crystal, system, method, remark, activation energy from the adsorbed reactant [eV]
the reaction Al(iPr-amd)I* → Al(iPr-amd)* + I* on Al/Cu-terminated θ-CuAl2(101), "iPr-amd: N,N'-diisopropylacetamidinate", optB88-vdW//rev-vdW-DF2, the same calculation in rev-vdW-DF2 missed its lab check; the top lies below the separated reactants or products, 0.09